Simulation summary

| Crystal | Space group | Case | Theory | Remark | Substitutional energy [eV] |
|---|---|---|---|---|---|
| S4 Se3 Zn7 | R3 | iodine substitutional on selenium, 1 out of 6 | AM05 | doubtful: it includes the strain energy of another functional's geometry | 2.29 |
| In5 Sb3 Sn1 Te1 | P1 | germanium substitutional on indium (site 5 of 5), 1 out of 15 | DFT (PBEsol) | - | 1.01 |
| C4 Ge2 Si5 Sn1 | Pmm2 | arsenic substitutional on carbon (site 1 of 4), 1 out of 16 | r2SCAN+D3(BJ)-ATM | doubtful: it includes the strain energy of another functional's geometry | 0.70 |
| Ag1 Ca1 In1 Y1 | F$\bar{4}$3m | germanium substitutional on indium, 1 out of 8 | r2SCAN+rVV10 | - | -0.70 |
| Bi1 N2 S1 Ti4 | P$\bar{6}$m2 | zirconium substitutional on titanium (site 1 of 2), 1 out of 16 | DFT (LDA) | doubtful: it includes the strain energy of another functional's geometry | 0.08 |
| P (elemental phosphorus) | - | substitutional tellurium dopant in a sheet, 1 out of 48 | PBEsol+D3(BJ) | doubtful: it includes the strain energy of another functional's geometry | 1.45 |
| FeCuGe4 | Fmmm | Cr substituting for Fe, 1 in 4 | SevenNet-l3i5 (machine-learned potential) | - | 0.24 |
| Hf2Si | I4/mcm | Mg substituting for Si, 1 in 8 | MACE-MPA-0 (machine-learned potential) | - | 3.40 |
| Cu2 Hg1 S4 Sn1 | I$\bar{4}$2m | lead substitutional on copper, 1 out of 8 | hybrid DFT (HSE06) | doubtful: it includes the strain energy of another functional's geometry | 1.87 |
| Mo1 Nb2 Ti1 | Fm$\bar{3}$m | tungsten substitutional on niobium, 1 out of 32 | optB88-vdW | doubtful: it includes the strain energy of another functional's geometry | -0.01 |
| FeAl2 | P4/mmm | Zn substituting for Fe, 1 in 8 | DFT (PBEsol) | - | 1.16 |
| Pd$_2$Si (dipalladium silicide) | P31m | antimony substitutional on palladium (4-fold site), 1 out of 18 | PET-OMat-S (machine-learned potential) | - | 3.31 |
| TiS$_3$ (titanium trisulphide) | P2$_1$/m | cobalt substitutional on titanium, 1 out of 8 | rVV10 | - | 4.36 |
| chalcopyrite copper aluminium ditelluride | - | tungsten substitutional on copper, 1 out of 8 | DFT (r2SCAN) | - | 5.05 |
| N5 Nb1 Ta2 V2 | P3m1 | tungsten substitutional on vanadium (site 1 of 2), 1 out of 8 | DFT (PBEsol) | - | 1.24 |
| Mo1 S1 Se3 Ta1 | P3m1 | antimony substitutional on sulfur (next to 3 Mo), 1 out of 6 | optB88-vdW | doubtful: it includes the strain energy of another functional's geometry | 2.41 |
| Ga3 O14 Sb1 Si2 Sr3 | P321 | lead substitutional on gallium, 1 out of 6 | DFT (PBEsol) | - | 4.05 |
| Ag2 Ga2 S3 Te1 | C2 | phosphorus substitutional on sulfur (site 1 of 2), 1 out of 12 | DFT (LDA) | doubtful: it includes the strain energy of another functional's geometry | 1.59 |
| Al8C3N4 | R-3m | As substituting for Al (next to 1 N), 1 in 24 | r2SCAN+D4 | doubtful: it includes the strain energy of another functional's geometry | 4.44 |
| A15 Mo3Pt | Pm-3n | Nb substituting for Mo, 1 in 24 | r2SCAN+SOC | doubtful: it includes the strain energy of another functional's geometry | -0.58 |
| WSn3S5Se3 | Cm | As substituting for S (site 1 of 3), 1 in 10 | r2SCAN+SOC | doubtful: it includes the strain energy of another functional's geometry | 1.47 |
| Cd7 Hg1 S7 Se1 | Cm | aluminum substitutional on cadmium (site 4 of 5), 1 out of 14 | PET-OMAD-S (machine-learned potential) | - | -0.66 |
| A15 niobium-three-tin | Pm$\bar{3}$n | calcium substitutional on niobium, 1 out of 24 | hybrid DFT (HSE06) | - | 1.77 |
| Al1 As2 In3 Sb2 | P3m1 | germanium substitutional on antimony (site 2 of 2), 1 out of 8 | DFT (r2SCAN) | - | 0.53 |
| Cr1 Mn1 V3 | C2/c | copper substitutional on manganese, 1 out of 6 | hybrid DFT (HSE06) | - | -0.30 |
| Ca1 Ga2 Mg1 | Fm$\bar{3}$m | zinc substitutional on magnesium, 1 out of 8 | PET-OMat-S (machine-learned potential) | - | 0.36 |
| Pb6 S7 Sn1 | Immm | chlorine substitutional on sulfur (site 4 of 4), 1 out of 14 | TM | doubtful: it includes the strain energy of another functional's geometry | -0.16 |
| SrMg9Ag2 | P6/mmm | Pb substituting for Ag, 1 in 12 | BEEF-vdW | doubtful: it includes the strain energy of another functional's geometry | 0.38 |
| Ca2 In1 Ni4 Sb3 | C222 | lanthanum substitutional on calcium, 1 out of 6 | r2SCAN+SOC | doubtful: it includes the strain energy of another functional's geometry | -0.93 |
| Li2SrAg2P2 | R-3m | S substituting for P, 1 in 8 | PET-MAD-S 1.6 (machine-learned potential) | - | -0.71 |
| chalcopyrite-type CuPN$_2$ | - | fluorine substitutional on nitrogen, 1 out of 16 | hybrid DFT (HSE06) | - | 0.38 |
| Al2 In3 P3 Sb2 | Cm | nitrogen substitutional on phosphorus (site 3 of 3), 1 out of 9 | hybrid DFT (HSE06) | doubtful: it includes the strain energy of another functional's geometry | 1.00 |